Crystal, Space group, Case, Theory, Remark, Result
La12Ag2AuZn6Al3, C2/m, -, r2SCAN, -, "near-Fermi-level density of states (DOS, window half-width ≈ 0.4 eV) 0.860 states/eV per atom; enthalpy of mixing ΔH_mix from the C2/m end members La4AgZn2Al and La4AuZn2Al -1.114 meV/atom"
Hf4Nb2TiC7, Imm2, -, HSE06, -, "near-Fermi-level density of states (DOS, window half-width ≈ 0.4 eV) 0.191 states/eV per atom"
NiAs-type SnCu, -, "Sn-site Rh (Rh(Sn)), 1 in 16", mBEEF, -, "near-Fermi-level density of states (DOS, window half-width ≈ 0.4 eV) 0.363 states/eV per atom"
Hf3Ti4C7, R-3m, "Hf-site Ta (Ta(Hf)) (site 2 of 2), 16.7% Ta", PBEsol, -, "near-Fermi-level density of states (DOS, window half-width ≈ 0.4 eV) 0.186 states/eV per atom"
HfWSi, Pnma, "Hf-site Zr (Zr(Hf)), 1 in 8", optB88-vdW, -, "near-Fermi-level density of states (DOS, window half-width ≈ 0.4 eV) 0.396 states/eV per atom"
HfZr3Zn2In5, Pm, -, r2SCAN+SOC, -, "near-Fermi-level density of states (DOS, window half-width ≈ 0.4 eV) 0.389 states/eV per atom; enthalpy of mixing ΔH_mix from the P2/m end members Zr4Zn2In5 and Hf4Zn2In5 -2.276 meV/atom"
ordered NbW0.5Mo0.5, P4/mmm, "neutral Nb-on-W antisite (Nb(W)), 32-atom cell", r2SCAN, -, "near-Fermi-level density of states (DOS, window half-width ≈ 0.4 eV) 0.694 states/eV per atom"
La5Ag2Zn, I4/mcm, -, r2SCAN+SOC, -, "near-Fermi-level density of states (DOS, window half-width ≈ 0.4 eV) 1.094 states/eV per atom"
NbW3Se8, Imm2, "W-site Sb (Sb(W)) (site 1 of 2), 1 in 6", HISS, -, "near-Fermi-level density of states (DOS, window half-width ≈ 0.4 eV) 0.118 states/eV per atom"
ZrNb2Si2C5, P3m1, "Si-site P (P(Si)) (site 2 of 2), 1 in 8", optB86b-vdW, -, "near-Fermi-level density of states (DOS, window half-width ≈ 0.4 eV) 0.318 states/eV per atom"
CsF2, I4/mmm, -, r2SCAN, -, "near-Fermi-level density of states (DOS, window half-width ≈ 0.4 eV) 0.598 states/eV per atom"
YZr2Pd9, P4/mmm, "neutral Pd vacancy (site 2 of 4), 24-atom cell", HISS, -, "near-Fermi-level density of states (DOS, window half-width ≈ 0.4 eV) 0.108 states/eV per atom"
SrMo2Si2C, P4/mmm, "neutral interstitial H (H(i)), 24-atom cell", r2SCAN+rVV10, -, "near-Fermi-level density of states (DOS, window half-width ≈ 0.4 eV) 0.422 states/eV per atom"
FeMnAl2, P4/mmm, -, optB86b-vdW, -, "near-Fermi-level density of states (DOS, window half-width ≈ 0.4 eV) 0.845 states/eV per atom; spin polarization near the Fermi level -39.74 %; highest spin moment of any atom 2.297 μ_B"
Cr4GeSe8, R-3m, -, WC, -, "near-Fermi-level density of states (DOS, window half-width ≈ 0.4 eV) 0.498 states/eV per atom; spin polarization near the Fermi level 72.85 %; highest spin moment of any atom 2.962 μ_B"
Sn3Ge2Si7, Cm, -, TM, -, "near-Fermi-level density of states (DOS, window half-width ≈ 0.4 eV) 0.108 states/eV per atom"
Pd7Au, Fm-3m, -, LDA, -, "near-Fermi-level density of states (DOS, window half-width ≈ 0.4 eV) 1.543 states/eV per atom"
Y8GeAs4S3, R-3m, "neutral S vacancy, 32-atom cell", HSE06, -, "near-Fermi-level density of states (DOS, window half-width ≈ 0.4 eV) 0.233 states/eV per atom"
Rh2NiInB, P4/mmm, -, PBEsol, "doubtful: the average over energy may be far from the value at the Fermi level itself, and can even change the other way", "near-Fermi-level density of states (DOS, window half-width ≈ 0.4 eV) 0.391 states/eV per atom"
Hf3Nb4C2N5, P1, "N-site P (P(N)) (site 3 of 5), 1 in 10", PBEsol, -, "near-Fermi-level density of states (DOS, window half-width ≈ 0.4 eV) 0.324 states/eV per atom"
B8 aluminum phosphide, -, -, HISS, -, "near-Fermi-level density of states (DOS, window half-width ≈ 0.4 eV) 0.080 states/eV per atom"
Ti2Ru4PtAl3, Cm, "Al-site Zn (Zn(Al)) (next to 3 Al, 8 Ru and 3 Ti), 1 in 9", rev-vdW-DF2, -, "near-Fermi-level density of states (DOS, window half-width ≈ 0.4 eV) 0.432 states/eV per atom"
distrontium cuprate, Immm, "Sr-site Rh (Rh(Sr)), 1 in 10", PBEsol, -, "near-Fermi-level density of states (DOS, window half-width ≈ 0.4 eV) 0.274 states/eV per atom; spin polarization near the Fermi level -3.49 %; net spin magnetic moment per cell 0.111 μ_B; highest spin moment of any atom 0.079 μ_B"
BaZn2Ga6, P4/mmm, "neutral interstitial H (H(i)), 36-atom cell", PBEsol, -, "near-Fermi-level density of states (DOS, window half-width ≈ 0.4 eV) 0.328 states/eV per atom"
B1 scandium monosulfide, -, "Sc-site Li (Li(Sc)), 12.5% Li", MS2, -, "near-Fermi-level density of states (DOS, window half-width ≈ 0.4 eV) 0.439 states/eV per atom"
Sr4MoAlO8, Cmmm, "neutral O vacancy (V(O)) (next to 1 Mo), 28-atom cell", HSE06, -, "near-Fermi-level density of states (DOS, window half-width ≈ 0.4 eV) 0.004 states/eV per atom; net spin magnetic moment per cell 4 μ_B"
NiAs-type scandium monotelluride, -, "Te-site B (B(Te)), 25% B", LDA, -, "near-Fermi-level density of states (DOS, window half-width ≈ 0.4 eV) 0.800 states/eV per atom"
Hf2GaC, R-3m, "neutral C vacancy (V(C)), 28-atom cell", HSE06, -, "near-Fermi-level density of states (DOS, window half-width ≈ 0.4 eV) 0.280 states/eV per atom"
PdAu6Cu, P4/mmm, "neutral Au vacancy (V(Au)) (next to 8 Au and 4 Cu), 32-atom cell", r2SCAN+rVV10, -, "near-Fermi-level density of states (DOS, window half-width ≈ 0.4 eV) 0.296 states/eV per atom"
Cu3Au-type VIr3, -, "Ir-site As (As(Ir)), 8.33% As", AM05, -, "near-Fermi-level density of states (DOS, window half-width ≈ 0.4 eV) 0.822 states/eV per atom; spin polarization near the Fermi level 19.75 %; net spin magnetic moment per cell 1.259 μ_B; highest spin moment of any atom 0.381 μ_B"
MgCdHf2Pt3, Pm, -, r2SCAN+SOC, -, "near-Fermi-level density of states (DOS, window half-width ≈ 0.4 eV) 0.357 states/eV per atom"
La6IrCoPt2, R3, "La-site Sr (Sr(La)) (site 2 of 2), 1 in 24", vdW-DF2, -, "near-Fermi-level density of states (DOS, window half-width ≈ 0.4 eV) 0.801 states/eV per atom"